Q: What does r²SCAN+rVV10 give for a free-standing brookite TiO2(100) slab with 6 cation layers (Miller indices referred to a 9.2 × 5.4 × 5.1 Å cell, 3 H2O adsorbed per 28 Å² surface cell on each side) (remark: not checked against measurements)?
A: The surface stress fxx (x along the 5.12 Å cell edge, tensile > 0) is -3.51 N/m, the surface stress component perpendicular to the 5.12 Å axis (positive in tension) is -0.24 N/m and the absolute value of the shear surface stress τxy with x parallel to the 5.12 Å lattice vector is 0.36 N/m.